Simulation summary

Compound; System; Theory; Remark; Solute energy relative to that at its most favourable site in bulk Mo (negative values indicate a segregation tendency) [eV]
asymmetric Σ51 (1 -4 0)/(-10 -2 7) grain boundary (48.9°) in bcc Mo with an interstitial C atom; site at rank 117 of 123 in descending stability according to a machine-learned interatomic potential, solute atoms per area 0.81 nm⁻²; DFT (r2SCAN); not checked against measurements; -0.07